DFT results

formula & theory & remark & migration barrier of the Cu_Al–V_Al complex in the [310] direction [eV] & migration barrier of the Cu_Al–V_Al complex in the [-130] direction [eV] & Cu interstitial(cy) migration barrier along [-130] [eV] \\
\hline
Cu diffusion along the fcc-Al (001) Σ5 twist grain boundary & RPBE & the same calculation in r2SCAN missed its lab check; may depend on the cell's width & 0.46 & 0.46 & 0.52 \\